Computed values

Q: What does r2SCAN give for an O atom (bonded to 1 In, 1 Ga and 1 Zn; to 2 Ga and 1 Zn without the defect; 2.97 Å from the defect) at interstitial H (charge -1; as a hydroxyl; nearest metals Ga at 2.4 Å, Zn at 2.6 Å, In at 2.6 Å, Ga at 3.0 Å and Ga at 3.1 Å) in amorphous InGaZnO4 of low density (4.75 g/cm³) (remark: such values missed their lab check; a learned potential made the glass; metals trap two of the electrons, and in HSE06 such forms are almost never as stable as charge +1; includes a lasting rearrangement of the glass)?
A: The quadrupole coupling C_Q of ¹⁷O is 4.32 MHz and the field-gradient asymmetry η is 0.82.